Calculated properties

r²SCAN gives Sc5AuGa2 (I4/mcm) an interband ε2 (3 eV) of 8.6 and an interband ε2 (5 eV) of 6.6. r²SCAN+rVV10 predicts that Rb2Cs2OI2 (I4/mmm) has a hole mass (in the ab plane) of 1.1 m_e. HSE predicts that AlSr2O3F (P4/nmm) has a theoretical least direct gap of 5.92 eV and a theoretical band gap with spin-orbit coupling of 5.07 eV. r²SCAN gives Sn2Pt3PdLa2 (P3m1) an interband ε2 (3 eV) of 10 and an interband ε2 (5 eV) of 8.6. r²SCAN+rVV10 predicts that CoY7I12 (R-3) has a distance to the next valence band of 0.00 eV. r²SCAN+U gives CeBa2NaF8 (I-4m2) a field gradient Vzz (Na) of -0.18 ×10²¹ V/m², a field gradient's asymmetry (Na) of 0.10, a quadrupole coupling size (Na) of 0.452 MHz, a highest NQR line (Na) of 0.226 MHz, a field gradient Vzz (F) of 1.56 ×10²¹ V/m² and a field gradient's asymmetry (F) of 0.18. r²SCAN predicts that Zn5Ni6Ge (Immm) has a permittivity at 633 nm (ε1) of -7.9 and a permittivity at 633 nm (ε2) of 14. r²SCAN+U+rVV10 gives FeCs3Br5 (I4/mcm) a site moments (Fe) of 3.54 μB. r²SCAN+U gives GaNiLiF6 (P42nm) an energy above hull of 0.0 meV/atom and a density of 4.35 g/cm³. r²SCAN gives Sc4CP2 (Pbam) an electrons per atom (filled shells, Sc 3d) of 1.8, an electrons per atom (filled shells, C 2p) of 3.5, a band centre from the Fermi level (filled shells, C 2p) of -2.54 eV, an electrons per atom (filled shells, P 3p) of 4.1 and a band centre from the Fermi level (filled shells, P 3p) of -3.21 eV. r²SCAN+U gives Cr2NiCsO8 (P-1) an energy above hull of 69 meV/atom and a density of 3.71 g/cm³. GW (G₀W₀@r²SCAN) predicts that BaPt2S4 (P21/m) has a theoretical least direct gap of 2.27 eV, a quasiparticle weight at valence top of 0.75, a quasiparticle weight at conduction bottom of 0.77, a theoretical band gap with spin-orbit coupling of 2.16 eV and a theoretical least direct gap with spin-orbit coupling of 2.22 eV.